Computed values

Q: What does HISS give for O interstitial (O_i) near the interface, o-Hf0.5Zr0.5O2(100) on a-SiO2 (0.4 Å into the orthorhombic Hf0.5Zr0.5O2 from interface 1, bonded to 1 Hf + 2 O at charge +2, bonded to 1 Hf + 1 Si + 1 Zr at charge -2) (remark: one site in one model; its depth differs with its charge; the same calculation in HSE06 missed its lab check)?
A: The transition level above valence band of orthorhombic Hf0.5Zr0.5O2 (+2/+1) is 1.81 eV.